DFT results

Calculations on Zr2Nb3Fe (R-3m) with PBEsol yield an elastic tensor component C33 of 216.3 GPa, an elastic tensor component C44 of 52.42 GPa and a VRH Poisson's ratio of 0.356. With PBEsol, we obtain for Ba12AlZn2 (I4/m) an elastic tensor component C33 of 29.35 GPa, an elastic tensor component C44 of 10.13 GPa, a highest Γ-point phonon frequency of the simulation cell of 179.8 cm⁻¹, an E_mix (ref. Ba4Al and Ba4Zn, both I4/m) of -0.231 meV/atom, a VRH Poisson's ratio of 0.226 and a longitudinal wave speed c_L in a polycrystal of 2.305 km/s. With PBEsol, we obtain for tetragonal SrCoRuGe2 (I-4m2, #119) an elastic tensor component C33 of 114.2 GPa, an elastic tensor component C44 of 63.63 GPa, a VRH Poisson's ratio of 0.238, a longitudinal wave speed c_L in a polycrystal of 4.805 km/s, a shear sound speed (polycrystalline) of 2.817 km/s and a Debye temperature derived from elastic moduli of 355.7 K. Calculations on InAu7Ge2 (I4/mmm) with r2SCAN yield an elastic tensor component C33 of 127.2 GPa, an elastic tensor component C44 of 17.86 GPa, a VRH Poisson's ratio of 0.452, a longitudinal wave speed c_L in a polycrystal of 2.954 km/s, a shear sound speed (polycrystalline) of 0.876 km/s and a Debye temperature derived from elastic moduli of 111.4 K. Calculations on Nb7Rh6 (R-3m) with PBEsol yield an elastic tensor component C33 of 425.3 GPa, an elastic tensor component C44 of 80.79 GPa, a VRH Poisson's ratio of 0.303, a longitudinal wave speed c_L in a polycrystal of 6.162 km/s, a shear sound speed (polycrystalline) of 3.278 km/s and a Debye temperature derived from elastic moduli of 434.4 K. With r2SCAN, we obtain for tetragonal Cd4HgSeTe4 (I-4, #82) an elastic tensor component C33 of 53.75 GPa, an elastic tensor component C44 of 20.42 GPa, a VRH Poisson's ratio of 0.349, a longitudinal wave speed c_L in a polycrystal of 3.189 km/s, a shear sound speed (polycrystalline) of 1.536 km/s and a Debye temperature derived from elastic moduli of 158.8 K. With PBEsol, we obtain for tetragonal Ag2CuSnS4 (I-4, #82) an elastic tensor component C33 of 82.68 GPa, an elastic tensor component C44 of 24.09 GPa and a VRH Poisson's ratio of 0.391. Calculations on rhombohedral IrRh2In4 (R-3m, #166) with PBEsol yield an elastic tensor component C33 of 235.0 GPa, an elastic tensor component C44 of 47.80 GPa, a VRH Poisson's ratio of 0.330, a longitudinal wave speed c_L in a polycrystal of 4.436 km/s, a shear sound speed (polycrystalline) of 2.233 km/s and a Debye temperature derived from elastic moduli of 284.0 K.